DFT results

diamond-cubic Ge, substitutional Rh atom (Rh<sub>Ge</sub>) | HSE06 | shortest Rh–Ge separation, defect charge -1 2.32 Å | off-center distance of the Rh dopant, charge state -1 0.30 Å